Computed values

## monoclinic PbCo3(P2O7)2 (space group P21/c, No. 14)
r²SCAN+U results
elastic tensor component C44: 46.3 GPa
elastic tensor component C55: 50.6 GPa
elastic tensor component C66: 49.8 GPa
elastic tensor component C15: -6.3 GPa
elastic tensor component C25: 11.0 GPa
elastic tensor component C35: 6.1 GPa

## rhombohedral Ba4Te3 (space group R-3m, No. 166)
r²SCAN+rVV10 results
elastic tensor component C11: 37.1 GPa
elastic tensor component C12: 15.9 GPa
elastic tensor component C13: 15.4 GPa
elastic tensor component C33: 38.6 GPa
elastic tensor component C44: 7.7 GPa
elastic tensor component C14: -1.2 GPa